Crystal	Symmetry	System	Functional	Calculated band gap [eV]	expt.
fluorite-type Al₂Cu	-	I4/mmm starting geometry	DFT-LDA	0.00	Al2Cu (Al2Cu type, I4/mcm): band gap 0 eV (a metal, no gap)
Mn₃PdN	Pm3̄m, #221	constrained to the Mn₃NiN lattice	GGA-PBE	0.00	-
InTe	-	atomically thin sheet, constrained to the InSe lattice	HSEsol	1.72	-
InTeI	-	atomically thin sheet, uniaxial strain of +0.75% parallel to the shortest primitive vector	HSE06@PBE	2.71	-
Si₃Ge₃N₈	Pm, #6	+3% shear, axes [100] and [010]	HSE06@PBE	4.56	-
HfTi2V3N6	C2/m	+1% uniaxial strain along [001]	r²SCAN	0.00	-
MgZn₄S₅	R3m, #160	uniaxial [112̄0] strain of -3.6%	PBE0	4.03	-
Ba2CaB2O6	C2/m	-	GGA-PBEsol	4.13	-
CuGaI4	P2/m	-	PBE+D3	0.00	-
Ag3In4	I4/mmm	-3% biaxial strain in the (001) plane	DFT-LDA	0.00	-
SiGe₁₅	P3m1, #156	-	HSE	0.65	-
Bi₂SeTe₂	-	atomically thin sheet, uniaxially strained in-plane by +2%, normal to a shortest lattice vector	r²SCAN	1.22	-
trigonal GeSb₄Te₇	-	-2.4% biaxial strain parallel to (0001)	DFT-LDA	0.16	GeSb4Te7 (amorphous): optical gap 0.5 eV (film, optical transmission)
O1-NiO₂	-	-1% biaxial strain parallel to (0001)	GW (G₀W₀@PBE)	1.58	-
BN	-	sheet	r²SCAN	5.24	-
Ba₂TiSnO₆	P4/mmm, #123	-	PBEsol+U	1.65	-
rock-salt GaN	Fm-3m	-	HSE	1.87	GaN (P63mc): band gap 3.36 eV (bulk)
InGaScAlO₆	Cm, #8	at 2.5 GPa	GGA-PBE	2.70	-
InAl₂P₃	P3m1, #156	-	HSE06@PBE	1.96	-
NaAlNBr	R3m, #160	at 3 GPa	GGA-PBEsol	0.00	-
IrCuAl₆	P6̄m2, #187	at 7.5 GPa	BLYP	0.00	-
MgO	P4₂/mnm, #136	-	GGA-PBE	3.49	MgO (rock-salt, Fm-3m): band gap 7.8 eV (approximate)
Al₄NPAs₂	Cm, #8	-	r2SCAN+rVV10	0.38	-
LaYTa₂O₈	C2, #5	+1.5% biaxial strain parallel to (001)	PBE0@PBE	6.77	-